First-principles data

According to PBE+U, Li₂ZnFeF₇ in Ima2 has a net magnetic moment of 0.00 μB per atom.